PbNa$_{2}$P$_{2}$O$_{7}$ (P$\bar{1}$)
functional: DFT-HSE06
ε$_{∞}$: 2.83
index of refraction: 1.68
birefringence δ: 0.063
below-gap reflectance: 0.065
optical polarizability: 14.3 Å³ per formula unit

HfCa$_{2}$O$_{4}$ (Pbca), T = 300 K
functional: DFT-r2SCAN
phonon thermal conductivity: 5.1 W/mK
κ$_{L}$ (isotopically pure): 5.2 W/mK
lattice thermal conductivity at a grain size of 100 nm: 3.7 W/mK
lattice contribution to the thermal diffusivity: 2.1 mm²/s
heat capacity at constant volume (C$_{v}$): 2.44 MJ/(m³ K)
anharmonic linewidth/frequency (heat-capacity-weighted, %): 2.1

monoclinic Sr2ZnBiP (P21/m)
functional: r²SCAN with spin–orbit coupling
remark: The undoped crystal's own electrons and holes change the coefficient by 10 μV/K or more up to 10¹⁸ per cm³ at 600 K and up to 10¹⁹ at 900 K, and the second set's often at heavier doping and lower temperature too. Those values hang on the gap, and on giving electrons and holes the same relaxation time. r2SCAN usually makes a gap too narrow. HSE06 gives these bands a gap of 0.68 eV
lowest principal conductivity over scattering time at 300 K without doping: 0.00014 ×10¹⁸ per Ω m s
lowest principal conductivity over scattering time at 600 K without doping: 0.033 ×10¹⁸ per Ω m s
lowest principal conductivity over scattering time at 900 K without doping: 0.24 ×10¹⁸ per Ω m s

CrB-type nickel monoboride
functional: DFT-r2SCAN
TCR at 300 K: 0.44 % per K
77 K resistivity: 0.84 μΩ cm
electrical resistivity ρ at 300 K of a 8 nm wire oriented along the most favourable of the three axes: 21 μΩ cm
current-weighted average electron MFP ⟨ℓ⟩ at 300 K: 12 nm
Drude relaxation time at 300 K: 19 fs
electronic thermal conductivity from the Wiedemann–Franz law at 300 K: 75 W/mK

gallium sesquiselenide (I4$_{1}$md), holes
functional: r²SCAN with spin–orbit coupling
Seebeck coefficient at 600 K and a carrier concentration of 1e+18 cm⁻³: 606 μV K⁻¹
Seebeck coefficient at 600 K and a carrier concentration of 1e+19 cm⁻³: 410 μV K⁻¹
Seebeck coefficient at 600 K and a carrier concentration of 1e+20 cm⁻³: 234 μV K⁻¹
Seebeck coefficient at 600 K and a carrier concentration of 1e+21 cm⁻³: 102 μV K⁻¹

defect chalcopyrite zinc aluminum telluride, electrons
functional: HSE06 with spin–orbit coupling
highest power factor normalised by the relaxation time at 300 K: 12 ×10¹⁰ W/(m K² s)
highest power factor normalised by the relaxation time at 600 K: 42 ×10¹⁰ W/(m K² s)
highest power factor normalised by the relaxation time at 900 K: 81 ×10¹⁰ W/(m K² s)

CdK$_{4}$Br$_{6}$ (R$\bar{3}$c), holes
functional: r²SCAN with spin–orbit coupling
remark: The holes are so heavy that they may hop rather than move in bands, which the calculation assumes
Seebeck coefficient at 300 K and a carrier concentration of 1e+18 cm⁻³: 736 μV K⁻¹
Seebeck coefficient at 300 K and a carrier concentration of 1e+19 cm⁻³: 538 μV K⁻¹
Seebeck coefficient at 300 K and a carrier concentration of 1e+20 cm⁻³: 340 μV K⁻¹
Seebeck coefficient at 300 K and a carrier concentration of 1e+21 cm⁻³: 149 μV K⁻¹

Ba$_{7}$Br$_{2}$Cl$_{12}$ (P$\bar{6}$), T = 300 K
functional: r²SCAN+rVV10
frequency at 50% cumulative lattice thermal conductivity for 100 nm grains: 29 cm^-1
frequency at 90% cumulative lattice thermal conductivity for 100 nm grains: 117 cm^-1

TiPtSr$_{2}$O$_{6}$ (I4/m)
functional: DFT-r2SCAN
remark: has imaginary modes
low-frequency dielectric constant: 30.9

C$_{2}$H$_{4}$LiNaO$_{5}$ (P$\bar{1}$)
functional: r²SCAN+rVV10
remark: without LO-TO splitting
highest Γ-point phonon frequency: 3608 cm^-1

CaAgTaS4 (Cmcm), at 300 K
functional: r²SCAN+rVV10
frequency ω at which the normalized cumulative κ$_{L}$ reaches 50%: 35 cm^-1
frequency ω at which the normalized cumulative κ$_{L}$ reaches 90%: 155 cm^-1

C$_{7}$H$_{5}$NdO$_{7}$S (P$\bar{1}$)
functional: r²SCAN+rVV10
remark: without LO-TO splitting
highest Γ-point phonon frequency: 3552 cm^-1